DFT-PBEsol predicts that O-site H in baddeleyite (ZrO2) (threefold O site, charge +1) has a d_NN(H–Zr) of 2.12 Å, a bond-stretching force constant k between H and its nearest Zr neighbor of 1.7 eV/Å², an interatomic distance r_H–Zr (2nd nearest Zr) of 2.18 Å, a H–Zr stretching force constant for the 2nd nearest Zr atom of 0.4 eV/Å², a d(H–Zr) for the 3rd nearest Zr atom of 2.19 Å and a H–Zr stretching force constant for the 3rd nearest Zr atom of 0.6 eV/Å².